First-principles data

compound  case  method  density of states within about 0.2 eV of the Fermi level [states/eV per atom]  energy relative to the unstrained cell [meV/atom]  uniaxial stress, positive in tension [GPa]
orthorhombic SnTi3  +2% strain along [010], no Poisson relaxation  r²SCAN  0.867  3.570  3.761